formula & symmetry & system & theory & remark & result \\
\hline
MoNb$_2$Te$_6$ & C2/m & - & DFT-LDA & doubtful & density of electronic states g(E) within roughly 0.2 eV on either side of the Fermi level 0.355 states/eV per atom \\
Tl$_6$YLu & P4/mmm & - & LDA (VWN) & - & density of electronic states g(E) within roughly 0.2 eV on either side of the Fermi level 0.488 states/eV per atom \\
GaCu$_8$ & I4/mmm & - & optPBE-vdW & - & density of electronic states g(E) within roughly 0.2 eV on either side of the Fermi level 0.320 states/eV per atom \\
IrTiZr & Imma & +1% isotropic strain within the (001) plane & MS-PBEl & - & density of electronic states g(E) within roughly 0.2 eV on either side of the Fermi level 0.734 states/eV per atom \\
Sb$_2$Te$_3$ & I4$_1$md & - & DFT (PBEsol) & - & density of electronic states g(E) within roughly 0.2 eV on either side of the Fermi level 0.202 states/eV per atom \\
CuRh$_2$Hf & P4/mmm & - & HSE12s & - & density of electronic states g(E) within roughly 0.2 eV on either side of the Fermi level 0.386 states/eV per atom; ⟨v$_F$⟩ 5.959 10⁵ m/s \\
W$_2$NiCoP$_4$ & P-3m1 & at 1.5 GPa & v2-sregTM & - & density of electronic states g(E) within roughly 0.2 eV on either side of the Fermi level 0.318 states/eV per atom \\
Al$_2$ZnLaGe & I4mm & - & DFT (PBEsol) & - & density of electronic states g(E) within roughly 0.2 eV on either side of the Fermi level 0.490 states/eV per atom \\